Calculations on Pb2SnS3 (Pmmn, #59) (-0.5% biaxial strain in the (001) plane) with rMS-RPBEl yield an E_strain of 0.626 meV per atom and a mean in-plane stress σ_∥ (positive = tensile) of -0.651 GPa.

With SevenNet-0 (machine-learned potential), we obtain for Ca3Nb2O8 (R-3m) (remark: without LO-TO splitting) a highest phonon wavenumber at q = 0 (without LO–TO splitting) of 874 cm-1.

Calculations on HgCr2O4 (I41/amd) (-3% biaxial strain in the (100) plane) with HISS yield a net magnetization of 0.00 μ_B/atom.

With rev-vdW-DF2, we obtain for C2H3AgClN (P2_1/m, #11) a calculated minimum direct band gap of 3.190 eV.

With r2SCAN meta-GGA, we obtain for NiPdZn10 (Imm2, #44) (+1.5% uniaxial strain along [010]) a density of states within about 0.4 eV of the Fermi energy of 0.275 states/eV per atom, an E_strain of 1.322 meV per atom and a uniaxial tensile stress (negative in compression) of 2.137 GPa.

With DFT (PBEsol), we obtain for Ta4Nb7 (P-1) (-1.5% biaxial strain in the (001) plane) a density of states within about 0.4 eV of the Fermi energy of 1.373 states/eV per atom, an E_strain of 4.598 meV per atom and a mean in-plane stress σ_∥ (positive = tensile) of -2.890 GPa.

With WC, we obtain for C15 PuNi2 (Fd-3m, #227) a spin polarization near the Fermi level of 83.70 % and a highest spin magnetic moment among all atomic sites of 4.674 Bohr magnetons.

Calculations on Ti15Al6Bi2As (Fmmm, #69) with r²SCAN+D3(BJ)+SOC (remark: doubtful: it includes the strain energy of another functional's geometry) yield a formation energy from the elements of -0.38 eV atom⁻¹.

Calculations on GaAlNSb (P3m1, #156) with r2SCAN meta-GGA (remark: doubtful: the cell is unstable against strain in DFT) yield an elastic constant C11 of 172.2 GPa, an elastic constant C12 of 69.70 GPa, an elastic constant C13 of 3.55 GPa, an elastic constant C33 of 49.30 GPa and an elastic constant C44 of -14.81 GPa.

With PET-OMat-S (machine-learned potential), we obtain for Cs2InCl5 (P4/mmm, #123) (-1% uniaxial strain along [100]) a mean atomic volume of 37.9 Å3/atom.

Calculations on Pb3SnSe3Te (Amm2, #38) with SCAN yield a mean atomic volume of 29.8 Å3/atom.

Calculations on C20H16Cl4Cu4As4 (P-1, #2) with r²SCAN+D3(BJ) (remark: doubtful: two programs disagree under rVV10) yield an orientationally averaged effective hole mass (harmonic average) of 6.790 m₀.

With DFT-LDA, we obtain for In7PBi4Sb2 (R3m, #160) (remark: doubtful: it includes the strain energy of another functional's geometry) a formation energy from the elements of -0.02 eV atom⁻¹.

Calculations on In4Ga2AlAs7 (C2, #5) (-1.6% biaxial strain in the (001) plane) with HSE06 hybrid DFT yield a maximum first-shell bond length around indium of 2.623 Å and a (001) out-of-plane strain of 1.457 %.

With DFT-LDA, we obtain for WMnFeGa (P-42m, #111) (remark: doubtful: it includes the strain energy of another functional's geometry) an energy difference ΔE with respect to the F-43m ordered configuration of 35.99 meV per atom.

With r2SCAN meta-GGA, we obtain for WO3 (Pbcn) (-3% biaxial strain in the (001) plane) an orientationally averaged effective hole mass (harmonic average) of 1.879 m₀, an E_strain of 5.238 meV per atom and a mean in-plane stress σ_∥ (positive = tensile) of -2.645 GPa.